formula & case & theory & remark & shortest Si–Te bond length for 5-coordinate Si [Å] & distance from 5-coordinate Si to its farthest Te neighbor [Å] \\
\hline
monolayer SiTe in the SnS structure & polar initial guess, then relaxed & r2SCAN+rVV10 & not checked against measurements; another form is lower than the polar one & 2.63 & 3.25 \\